Simulation summary

HSE06 ΔSCF on r2SCAN+rVV10 geometries predicts that a Hf atom (bonded to 4 Cl, and to N of the surface) of intact adsorbed HfCl4 on amorphous Si3N4 terminated with 4.3 F and 4.3 NH per nm² (at a coverage of 0.86/nm²) (remark: its lab check passed, but had no case like this; one small patch, and a learned potential made the glass; the surface is metastable, as it has a lower form; its calibration, in a metal, may not carry over; less sure for a transition metal in a compound) has a core-level Hf 4f7/2 binding energy (from the vacuum level of the adsorbate-free surface, calibrated to one measured line) of 22.31 eV.

r2SCAN meta-GGA predicts that a Zn atom (bonded to 4 O; 2.45 Å from the defect) at interstitial H (charge -1; as a hydroxyl; nearest metals In at 2.4 Å, Zn at 2.5 Å, Zn at 2.5 Å, In at 2.6 Å and Zn at 3.4 Å) in amorphous oxide of In and Zn in the atomic ratio 1:2 (remark: such values missed their lab check; a learned potential made the glass; it may ionize in a larger cell; metals trap two of the electrons, and in HSE06 such forms are almost never as stable as charge +1) has a quadrupole coupling C_Q of ⁶⁷Zn of -16.3 MHz and a field-gradient asymmetry η of 0.28.

DD-r2SCAN predicts that In-site Hf adjacent to O-site N in bixbyite In2O3 in Ia-3 (lowest formation energy configuration for each q) (remark: the pair may not be bound; its two charges lie on unlike sites or axes; not checked against measurements) has a transition level above valence band (+2/+1) of 1.60 eV, a pressure coefficient of the transition level's height above the valence band (+2/+1) of -12 meV/GPa and a pressure coefficient of the transition level's depth below the conduction band (+2/+1) of 47 meV/GPa.

RPBE//rev-vdW-DF2 predicts that the reaction Al(N(CH3)2)* → Al* + N(CH3)2* on Al/Rh-terminated RhAl(110) precovered with 15.8 Al per nm² (surface cell area 1.01 nm²) (remark: this method puts whole depositions too far uphill; the surface itself rearranges) has a reaction energy (each species adsorbed separately) of 0.36 eV.

ωB97M-V//ωB97X-D3(BJ) gives the vapor-phase conversion of TiH3I and AlH3 into TiH4 and AlH2I by exchange of ligands (remark: not checked against measurements) a reaction enthalpy at 298 K of 39.0 kJ/mol, a Gibbs energy of reaction at 100 °C and 1 bar of 40.2 kJ/mol, a Gibbs energy of reaction at 200 °C and 1 bar of 40.4 kJ/mol, a Gibbs energy of reaction at 300 °C and 1 bar of 40.7 kJ/mol and a Gibbs energy of reaction at 400 °C and 1 bar of 41.0 kJ/mol.

r2SCAN+rVV10 gives the reaction Al-N + H2S → Al-SH + H-N of one molecule with one Al-N bond in amorphous phase of AlN (lowest located in a site search for this bond type) (remark: this method missed its lab check on reaction energies; a learned potential made the glass; the search is unsure in glasses with a metal; the attacked bond doesn't fully break) a reaction energy (from the free gas and the empty glass, negative if favourable) of 0.27 eV.

rev-vdW-DF2 gives the reaction Sc(MeCp)3* → Sc(cyclo[C(CH2)CHCHCHCH])(MeCp)2* + H* on Al/Sc-terminated Al3Sc(111) precovered with 6.9 H per nm² (surface cell area 2.03 nm²) (remark: this method missed its lab check on clean surfaces' barriers; the barrier may be too high, as the path starts above the reactants' lowest state; the search may have missed a lower arrangement of the layer; any barrier to entering the layer is left out) an energy of the transition state relative to the gas-phase reactant of 0.15 eV.

r2SCAN meta-GGA gives Se-site Ge in cubic ordered Mg0.125Zn0.875Se in F-43m (ordered alloy, 16e site, 4 Zn neighbours at a mean 2.47 Å) a Bader charge of the Ge atom (defect charge +4) of 0.67 e, a Bader charge of the Ge atom (defect charge 0) of -0.33 e and a Bader charge of the Ge atom (defect charge -2) of -0.51 e.